Computed values

| Compound | System | Method | Remark | Result |
|---|---|---|---|---|
| CHCC* dissociation into CH* and C2* on Mo(321) | - | harmonic transition-state theory on r2SCAN+rVV10//rev-vdW-DF2 | the same calculation in rev-vdW-DF2 missed its lab check on barriers | lg(k_fwd/s⁻¹) at 200 °C 5.0; lg(k_fwd/s⁻¹) at 300 °C 6.4; lg(k_fwd/s⁻¹) at 400 °C 7.4; log10 of the reverse rate constant in s⁻¹ at 300 °C, per site at unit coverages 2.9 |
| gas-phase dissociative ionization e⁻ + TeH(OEt) → TeH⁺ + OEt + 2 e⁻ | - | PBE0-D3(BJ)//ωB97X-D3(BJ) | not checked against measurements; a structure keeps a stray imaginary mode | 0 K thermochemical threshold energy 10.92 eV |
| 4H-SiC | Ge on the Si site, 4H polytype, Si(h) site, q = 0, defect concentration 1×10²⁰ cm⁻³ | r2SCAN + T-matrix and Boltzmann transport | this method missed its lab check | average phonon-defect scattering rate at 2 THz 0.22 ns⁻¹; average phonon-defect scattering rate at 3 THz 1.4 ns⁻¹; average phonon-defect scattering rate at 4 THz 7.1 ns⁻¹; average phonon-defect scattering rate at 6 THz 170 ns⁻¹; average phonon-defect scattering rate at 8 THz 110 ns⁻¹; average phonon-defect scattering rate at 12 THz 57 ns⁻¹ |
| the reaction CH3C(CH3)(O)NC(CH3)N* → CH3C(CH3)NC(CH3)N* + O* on Cu(111) | - | harmonic transition-state theory on optB88-vdW//rev-vdW-DF2 | the same calculation in rev-vdW-DF2 missed its lab check on barriers | lg(k_fwd/s⁻¹) at 200 °C 5.4; lg(k_fwd/s⁻¹) at 300 °C 6.7; lg(k_fwd/s⁻¹) at 400 °C 7.7; log10 of the reverse rate constant in s⁻¹ at 300 °C, per site at unit coverages 6.7 |
| amorphous SiOₓ with x = 1.75 (modelled as Si40O70) | reaction Si-O + NH3 → Si-NH2 + H-O of one molecule with one Si-O bond, at one 1.63 Å bond picked for a low transition state, with the attacked Si bonded to 4 O, and the leaving O to 2 Si at an angle of 140° to the bond | rev-vdW-DF2 on r2SCAN+rVV10 geometries | the same calculation in r2SCAN+rVV10 missed its lab check on reaction energies; the glass is a bond-switching model | E(product) − E(empty glass) − E(free molecule) 0.02 eV |
| oxidation of the In–P bond in the InP cluster model In(OH)2(H2O)-PH2 by Cl2 in aqueous solution | stepwise oxidation mechanism, 3 additional explicit waters, etchant concentration 1 mol/L | ωB97M-V/C-PCM//B3LYP-D4 | this method missed its lab check; includes the metal's uptake of water; the metal may hold too few waters | complexation free energy at 25 °C (reactant complex minus separated reactants) -3.3 kJ mol⁻¹; Gibbs energy of the intermediate relative to the separated reactants (with the bond whole and no new group other than water on the metal after the oxidant has split, 25 °C) -243.7 kJ/mol; Gibbs energy at 25 °C of the second transition state, where the indium–phosphorus bond breaks, referenced to infinitely separated reactants -235.1 kJ mol⁻¹; ΔG(separated reactants → product complex) at 25 °C -375.8 kJ mol⁻¹ |
| pseudomorphic Ir/Cu(100) | 1 ML thick | r2SCAN+rVV10 | - | Φ 5.81 eV; min. distance, first deposited layer to substrate copper atoms 2.65 Å; net atomic charge from Bader analysis, per first-layer atom -0.19 e; absolute value of the Hirshfeld-projected spin moment per atom, top layer 0.00 μ_B; top-layer ε_d relative to E_F -2.27 eV |
| N_i at the t-MoSi2(110)/3C-SiC(111) CSL interface (Si-terminated SiC) | Γ = 1/0.71 atoms/nm², 4:9 interface supercell, twisted by 0.1°, SiC lattice strained -2% and -2.3% | r2SCAN | not checked against measurements; an idealized interface, with no sites tried inside the SiC | ΔE_FS of an interstitial solute, bulk MoSi2 site to MoSi2 fracture surface (negative if bound) -4.67 eV |
| V_O–2H complex near the interface of a-Al2O3 on a-InGaZn4O7 | 1.0 Å from interface 1 on the amorphous InGaZn4O7 side | HISS | one site in one model; one charge is only metastable; the same calculation in HSE06 missed its lab check | E(+2/+1) − E_V, with E_V of amorphous InGaZn4O7 5.71 eV |
| a-InGaZnO (In:Ga:Zn = 2:2:1) | O atom (bonded to 3 In and 1 Ga; 2.94 Å from the defect) at interstitial H (charge +1; as a hydroxyl; nearest metals Ga at 2.3 Å, Ga at 2.5 Å, Ga at 2.5 Å, In at 2.6 Å and Zn at 3.0 Å) | r2SCAN | not checked against measurements; a learned potential made the glass; without the cell's charged background, about 0.2 eV higher per unit of positive charge; with the core hole its sign may differ | O 1s binding energy shift in the initial-state approximation, relative to the O mean in the pristine film 0.09 eV; ΔE_B(O 1s, initial state) with respect to the same site in the defect-free cell 0.16 eV |
| B-Ta2O5 | Er on the Ta site, dopant-favourable growth limit, (Δμ_Er, Δμ_Ta) = (-8.82, -8.07) eV with respect to the elements | r2SCAN with HSE06 band edges + a polaron self-interaction correction | the guest's 4f shell is frozen; not checked against measurements | defect formation energy ΔH_D,q (q = -1, E_F = E_V) 5.59 eV |
| interstitial B atom at the (310) boundary of a Σ5 [001] symmetric tilt bicrystal of CsCl-type NiAl | with 1.29 solute atoms per square nanometre | PBEsol + Landauer transport | the same calculation in r2SCAN missed its lab check on pure metals' clean boundaries | segregation-induced change in GB specific resistance 0.040 fΩ m²; RA 0.596 fΩ m²; average probability of electron reflection 37.5 %; Landauer conductance per unit area 0.6290 ×10¹⁵ S/m² |
| HfO2/SiO2 on strained Si0.75Ge0.25(001) with the in-plane lattice constant of Si | Si atom (bonded to 4 O at 1.60 to 1.68 Å; 2.6 Å into the amorphous SiO2 from the SiO2/HfO2 interface nearest the channel's lower face) in a stack | HSE06 | one small model of the interface; the alloy is an ordered stand-in | ground-state IAO charge of Si 1.83 e |
| interstitial C near SiO2 on the (0001) and (000-1) faces of 4H-SiC | 0.9 Å into amorphous SiO2 from interface 2 (C face, (000-1), of 4H-SiC), bonded to 2 O + 1 Si at charge +1 and to 2 O + 2 Si at charge -2 | HSE06 | one site in one model; one charge is only metastable; includes a wider rearrangement of the stack; the defect moves or rebonds away from this site; this method missed its lab check; includes rebonding | E_vert(+1 → 0) − E_V in 4H-SiC 1.09 eV; relaxation energy after the vertical transition from charge +1 to 0 1.41 eV; mass-weighted distortion ΔQ (+1/0) 4.1 amu^½ Å |
| bare α-Al2O3(1-102) | recoil ejection of Al from the surface, outward normal impulse on the aluminum atom, bound to the surface via 5 oxygen neighbors and recessed 0.41 Å from the highest atom, recoil energy 19.8 eV, one trajectory in a 1.22 nm² cell at 0 K | r2SCAN molecular dynamics | - | F_restoring on Al at t = 42.14 fs 1.99 eV/Å; F_restoring on Al at t = 51.17 fs 1.71 eV/Å; F_restoring on Al at t = 61.05 fs 1.29 eV/Å; F_restoring on Al at t = 71.77 fs 0.94 eV/Å; F_restoring on Al at t = 83.26 fs 0.63 eV/Å |
| wurtzite AlN with Mg on 16.7% of the cation sites and Hf on 16.7% of the cation sites | (0001) film at +1% biaxial strain, one quasi-random Al32Mg8Hf8N48 cell | r2SCAN | not checked against measurements | static dielectric constant in the c-plane, strain-clamped 9.06; static relative permittivity ε_r along c at constant strain 12.53 |